crystal; symmetry; system; method; remark; result
rhombohedral Nb₂Hf₂C₃; R3m; with the lattice vectors of Cr₂Hf₂C₃; SG4; -; N(E) within ~0.2 eV of E_F 0.411 states/eV per atom
orthorhombic VPtGa; Cmcm; uniaxial strain ∥ [010]: -4.5%, transverse dimensions constant; r2SCAN; -; "N(E) within ~0.4 eV of E_F 0.619 states/eV per atom; highest spin moment of any atom 1.687 Bohr magnetons"
orthorhombic Hf₄CO; Imma; -; AM05; -; N(E) within ~0.4 eV of E_F 0.589 states/eV per atom
Hf2Pt2Co2ZnGa; P-4m2; at 6 GPa; r2SCAN; doubtful: it relaxed to a cell whose proportions differ from the given one's by over 8%; net spin moment 0.38 μB per atom